First-principles data

A missing cadmium atom in Cd2SeTe (P-4m2, #115) (under the most favorable growth conditions for the defect) was studied in r2SCAN+rVV10 with HSE06 band edges (remark: further charges may be stable), where its defect formation energy of the +4 charge state for EF at the valence band edge equals 2.52 eV, its defect formation energy of the +3 charge state for EF at the valence band edge equals 1.94 eV, its defect formation energy of the +2 charge state for EF at the valence band edge equals 1.60 eV, its defect formation energy of the +1 charge state for EF at the valence band edge equals 2.38 eV, its defect formation energy of the 0 charge state for EF at the valence band edge equals 1.77 eV and its defect formation energy of the -1 charge state for EF at the valence band edge equals 2.47 eV.

Within r2SCAN+rVV10 with HSE06 band edges, bismuth-site titanium in BiSbTe3 (P2/m, #10) (under the most favorable growth conditions for the defect) is found to have a defect formation energy of the +1 charge state for EF at the valence band edge of 0.36 eV, a defect formation energy of the 0 charge state for EF at the valence band edge of 0.66 eV and a defect formation energy of the -1 charge state for EF at the valence band edge of 1.31 eV.